cubic germania (GeO2) (space group #205), (001) surface plane, 7.1 Å film; DFT (r2SCAN) (remark: doubtful: it includes the strain energy of another functional's geometry); surface energy σ 1.63 J/m^2
Hf2S (space group P63/mmc), (10-10) surface, 5.9 Å film; DFT (PBE); surface energy σ 2.02 J/m^2
(11-20) rhombohedral CoRh surface (space group #166), 4.0 Å film; DFT (PBE); surface energy σ 2.22 J/m^2
(110) chalcopyrite silver aluminium sulfide surface, 9.9 Å film; DFT (PBEsol); surface energy σ 0.52 J/m^2
tetragonal niobium phosphide (NbP) (space group #109), (110) surface plane, 8.2 Å film; PET-OMat-S (machine-learned potential); surface energy σ 2.14 J/m^2
(010) orthorhombic PbGeO4 surface (space group #65), 10.3 Å film; DFT (PBE); surface energy σ 0.67 J/m^2
(11-20) trigonal PdPtSbBi surface (space group #156), 6.3 Å film; MACE-MPA-0 (machine-learned potential); surface energy σ 0.66 J/m^2
(110) gamma-copper(I) bromide surface, 11.9 Å film; DFT (PBEsol); surface energy σ -0.03 J/m^2
(10-10) 2H-zinc sulphide surface, 16.2 Å film; revPBE+D3; surface energy σ 0.77 J/m^2
(110) tetragonal Ni2Fe3 surface (space group #139), 3.5 Å film; DFT (PBE); surface energy σ 2.31 J/m^2
(10-10) trigonal Zr2HfN3 surface (space group #164), 8.3 Å film; PET-OMat-S (machine-learned potential); surface energy σ 2.29 J/m^2
SnGeN2 (space group Ima2), (010) surface, 3.9 Å film; DFT (PBE); surface energy σ 0.96 J/m^2
(010) monoclinic TlBS3 surface (space group #14), 5.9 Å film; DFT (PBEsol); surface energy σ 0.08 J/m^2
cubic triiron silicide (Fe3Si) (space group #221), (111) surface plane, 6.2 Å film; SevenNet-0 (machine-learned potential); surface energy σ 1.76 J/m^2
(11-20) rhombohedral InAuTe2 surface (space group #160), 6.8 Å film; DFT (PBE) (remark: doubtful: it includes the strain energy of another functional's geometry); surface energy σ 0.22 J/m^2
(11-20) rhombohedral InTl surface (space group #166), 7.0 Å film; DFT (PBE); surface energy σ 0.29 J/m^2